Within r²SCAN+rVV10, the reaction Cl* + H* → HCl(g) (recombinative desorption) at facing atoms of two dimer rows (Si-Cl and Ge-H) on Si(001)-(2×1) with no spectator adsorbates around the reaction site (2.36 nm² cell) is found to have a R(Cl-H) in the transition-state geometry, new bond of 1.46 Å, a d(Ge–H) at the TS (bond cleaved) of 2.08 Å, a d(Si–Cl) at the TS (bond cleaved) of 2.51 Å and a lower limit of the transition-state imaginary frequency of 262 cm⁻¹.